DFT results

PBEsol run on AuAg8In3 (P3m1), Ni substituting for Ag (site 7 of 8), 1 in 32 finished: density of states within about 0.4 eV of the Fermi level = 0.296 states/eV per atom
r2SCAN run on Bi2S6Sr (P-31m, #162) finished: volume = 28.2 Å³/atom
HSE06 run on AgNi3Sn3 (Cm, #8), (010)-oriented surface, film thickness 8.2 Å finished: density of states within about 0.2 eV of the Fermi level = 0.396 states/eV per atom
r2SCAN run on BaGaPt (P4/nmm, #129), (100)-oriented surface, film thickness 4.6 Å finished: work function = 1.93 eV
PBEsol run on AlN4Sc2Y (C2/m, #12), neutral vacant scandium site (Va_Sc), 32-atom cell, μ_i = μ_i(pure element) (remark: doubtful) finished: defect formation energy = 8.94 eV
OFR2 run on Hf3InN (Cmcm, #63), neutral vacant hafnium site (Va_Hf) (14-fold site), 30-atom cell, μ_i = μ_i(pure element) (remark: doubtful: it includes the strain energy of another functional's geometry) finished: defect formation energy = 2.62 eV
HSE06 run on melilite-type CoK2O7V2 finished: calculated widest gap near the Fermi level = 3.780 eV, calculated gap between filled and empty levels = 3.780 eV, largest spin moment on one atom = 2.608 μB
HSE03 run on As2HgK2Na2 (R-3m, #166), (0001)-oriented surface, film thickness 9.4 Å finished: calculated smallest direct gap = 1.099 eV
mBEEF run on Ga8In2P5Sb5 (Cm, #8), neutral vacant gallium site (Va_Ga) (site 8 of 8), 40-atom cell, μ_i = μ_i(pure element) (remark: doubtful: it includes the strain energy of another functional's geometry) finished: defect formation energy = 1.70 eV
PBEsol run on Li, (0001) film, about 15 Å thick, with Ag for the outermost Li finished: density of states within about 0.2 eV of the Fermi level = 0.380 states/eV per atom
PBEsol run on Ga2IrLaPt (Cmme, #67), platinum-site copper (Cu_Pt), substituted fraction x = 1/6 finished: lattice constant a = 6.083 Å, lattice constant b = 6.079 Å, lattice constant c = 10.09 Å, mean distance from the doped site to its 5 nearest neighbours = 2.447 Å, change in volume per atom = -0.727 %
HSE06 run on CaF2-type nickel disilicide, nickel-site magnesium (Mg_Ni), substituted fraction x = 1/16 finished: substitution energy = 4.17 eV
r2SCAN run on BiO2 (bismuth tetroxide) (C2/c, #15), (110)-oriented surface, film thickness 10.7 Å finished: mean distance to the nearest neighbour = 2.103 Å, distance between the film's outermost nuclei = 9.958 Å, shortest distance between two atoms = 2.045 Å
HSE06 run on NaBGeO4 (I-4), (100) surface, 4.8 Å film finished: calculated smallest direct gap = 5.970 eV
PBEsol run on HfNi2Ru4Sc5 (I4/mmm, #139) finished: energy of formation = -0.60 eV/atom
PBEsol run on Ba4SeSTe2 (Pmm2) (remark: doubtful) finished: mean electron mass = 0.39 m_e
HSE06 run on HfMgSc, (100) film, thickness t ≈ 8 Å finished: calculated band gap = 0.00 eV
LDA run on Bi5Sn2Sr4 (P-1, #2), neutral vacant tin site (Va_Sn), 33 atoms per supercell finished: density of states within about 0.4 eV of the Fermi level = 0.484 states/eV per atom
MS1 run on hexagonal cuprous phosphide, neutral vacant copper site (Va_Cu) (site 4 of 4), 24-atom cell, P-rich growth conditions (remark: doubtful: it includes the strain energy of another functional's geometry) finished: defect formation energy = -0.24 eV
r2SCAN run on Ir4Nb3Zn (P4/mmm, #123), (110)-oriented surface, film thickness 4.0 Å finished: work function = 4.42 eV
TASK run on CdMgTe4Zn2 (Pm, #6), neutral vacant zinc site (Va_Zn) (site 1 of 2), 32 atoms per supercell (remark: doubtful: the moment doesn't fit the electron count, so bands are partly filled on this k-mesh) finished: calculated widest gap near the Fermi level = 2.448 eV, calculated gap between filled and empty levels = 0.000 eV
rev-vdW-DF2 run on RhW (Pmma, #51), (100)-oriented surface, film thickness 13.2 Å finished: work function = 5.10 eV
r2SCAN run on AsNi10PV2 (I4/mmm, #139) finished: calculated band gap = 0.00 eV
PBEsol run on AlCuPt2 (P4/mmm, #123) finished: lattice constant a = 3.943 Å, lattice constant c = 3.501 Å